Simulation summary

| crystal | space group | method | remark | energy relative to the Fd-3m ordering [meV atom⁻¹] |
|---|---|---|---|---|
| NbW | No. 129 | LDA | doubtful: it includes the strain energy of another functional's geometry | 22.33 |